Computed values

We ran ωB97M-V/SMD//B3LYP-D4 on Si–N bond cleavage by aqueous OH⁻ in the silicon nitride cluster model Si(NH₂)(OH)₂-N(SiH₃)₂ (with 3 extra explicit water molecules and 1 M etchant, via an associative route) (remark: this method missed its lab check) and found that its Gibbs energy change ΔG for forming the prereaction complex from the separated reactants at 25 °C is -4.7 kJ/mol, its Gibbs free energy of the first transition state (Si-O bond formation and H transfer) relative to the separated reactants at 25 °C is 41.7 kJ/mol, its ΔG for forming the first intermediate, an adduct, from the separate reactants at 25 °C is 17.5 kJ/mol, its ΔG of TS2 vs. separated reactants (H transfer, 25 °C) is 36.3 kJ/mol, its free energy of intermediate 2 (an adduct) with respect to the isolated reactants at 25 °C is 20.7 kJ/mol and its Gibbs energy ΔG at 25 °C of the third intermediate (an adduct) referenced to infinitely separated reactants is -0.6 kJ/mol.

We ran B2GP-PLYP-D3(BJ)//ωB97X-D3(BJ) on the gas-phase dissociative electron attachment e⁻ + WO2(OiPr)2 → WO2(OiPr)⁻ + OiPr (remark: not checked against measurements) and found that its thermodynamic threshold (T = 0 K) is 3.00 eV.

We ran r2SCAN ΔSCF on HSE06 geometries on an added N atom (bonded to 1 O at 1.49 Å, 2 Ga at 1.97 Å and 1 In at 2.31 Å; 6.7 Å into the amorphous InGa3Zn2O8 from the interface) at an O vacancy with added N (charge +1; 6.7 Å into the amorphous InGa3Zn2O8 from the interface) in a stack of non-crystalline HfO₂ layer over a non-crystalline InGa₃Zn₂O₈ underlayer (remark: atoms' shifts narrowly missed their lab check; one small model of the interface; includes a wider rearrangement of the stack) and found that its N 1s core level to amorphous InGa₃Zn₂O₈ VBM energy separation (calibrated to one measured peak) is 397.65 eV.

We ran rev-vdW-DF2 on the dissociation step *CH₃C(O)NC → *CH₃CO + *CN on the (111) facet of Ir and found that its stretched N-C bond length in the TS geometry (bond breaking) is 1.83 angstrom, its absolute value of the transition-state imaginary frequency, frozen slab is 363 cm⁻¹, its net adsorbate charge at the transition state from Bader analysis is -0.80 e and its change in forward activation energy on including zero-point energy is -0.07 eV.

When a P atom occupying a N lattice site in aluminium nitride (charge +1, spin 1/2, about C3v symmetry, nucleus: N with 4 Al at 1.88 to 1.91 Å, 3.15 Å from the atom with the most spin, mean of 3 alike) is calculated with HSE, the nitrogen-14 hyperfine interaction tensor eigenvalue closest to zero is 1.78 MHz, the ¹⁴N HFC principal value Aii (second largest in magnitude) is 1.83 MHz, the ¹⁴N HFC tensor principal value of greatest magnitude is 9.01 MHz and the core-polarization contribution to the ¹⁴N isotropic hyperfine coupling constant is -2.30 MHz.

We ran HSE on one N atom replacing one O atom in amorphous In-Ga-Zn oxide (In:Ga:Zn atomic ratio 5:1:3) (O site, d(O–In) = 2.07, 2.23, 2.34 Å and d(O–Zn) = 2.15 Å in the defect-free structure) (remark: a learned potential made the glass; not checked against measurements, and a related check on crystals missed; a single hole may be bound too weakly; one site in one model; may include the glass's own relaxation) and found that its (+/0) CTL below the CBM is 0.70 eV, its (0/−) CTL below the CBM is 0.13 eV, its (+/0) CTL above the VBM is 1.53 eV and its (0/−) CTL above the VBM is 2.10 eV.

When the reaction Ru(tmm)(CO)3 → Ru(tmm)(CO)2* + CO (Ru(tmm)(CO)3 = tricarbonyl(trimethylenemethane)ruthenium) at a full inhibitor layer of HCOOH (bound by HCOOH + OH* → CHO2* + H2O; 1.4 per nm²), less one molecule per cell, on SiOCH, modeled as methylated amorphous SiO₂ with 2.8 Si-CH₃ and 1.4 OH per nm² (1.45 nm² surface unit cell, gas-phase pressure of 10 Pa) is calculated with transition-state theory on rev-vdW-DF2//r2SCAN+rVV10 (remark: not checked against measurements; an unconfirmed saddle; one patch of a glass that a learned potential made; the slab may have a lower form; with estimated vibrations), the Arrhenius activation energy of the reaction from the adsorbed state at 250 °C is 1.76 eV, the log10 k_fwd (k_fwd in s⁻¹, adsorbed reactant) at 250 °C is -3.8, the common logarithm of the rate coefficient for the reverse process (per second) at 250 °C is 9.9 and the log10 of the reactive sticking probability at 250 °C is -18.2.

When the gas-phase dissociation TaF5(CO)⁺ (rearranged) → TaF5⁺ + CO is calculated with ωB97M-V//ωB97X-D3(BJ) (remark: not checked against measurements), the dissociation energy at 0 K is 2.23 eV.

When the Si adatom on Si-terminated W5Si3-type W5Si3(101) (top atoms rearranged into the most stable geometry found in the bulk-terminated surface cell) is calculated with RPBE (remark: the same calculation in r2SCAN missed its lab check on pure metals' adatoms; a lower path may exist; a lower form of the defect may exist; uses lower magnetic states in which it wasn't relaxed), the Em (⊥ [1̄1̄1]) is 1.19 eV and the Q⊥ (E_f + Em) for diffusion perpendicular to [1̄1̄1], stoichiometric crystal at 300 °C is 1.52 eV.

We ran LAK on r2SCAN geometries on an O atom (bonded to 2 In and 1 Zn at 1.93 to 2.11 Å) in amorphous InGaZnO₄ quenched at 270 K/ps (defect-free, melt-quenched sample 2) (remark: such values missed their lab check; a learned potential made the glass) and found that its ¹⁷O quadrupole coupling constant (C_Q) is 5.00 MHz.

When the dissociation step *CH₂CO → *CH₂ + *CO on the (101̄1) facet of Ru is calculated with rev-vdW-DF2 (remark: the saddle is mainly another motion than the bond's breaking), the d(C–C) at the saddle point for the bond being cleaved is 1.58 angstrom, the absolute value of the transition-state imaginary frequency, frozen slab is 54 cm⁻¹, the net adsorbate charge at the transition state from Bader analysis is -0.56 e and the change in forward activation energy on including zero-point energy is -0.11 eV.

We ran r2SCAN-D4/SMD//B3LYP-D4 on the aqueous cleavage of the Si-Si bond of SiH3-SiH3 (a cluster model of silicon) by HO2⁻ (keeping its O-O bond) (with 3 extra explicit water molecules and 1 M etchant, via an associative route) (remark: this method missed its lab check; the change with temperature is unreliable) and found that its common logarithm of the transition-state theory (TST) rate per bond per second in 1 molar etchant at 80 °C is 2.8.